r2SCAN gives fcc Cu(110) capped with an ordered single layer of O at one atom per primitive surface unit cell (1×1 surface unit cell) (remark: the layer's order was imposed) a mean Cu-O bond length between added atoms and the substrate of 1.91 Å.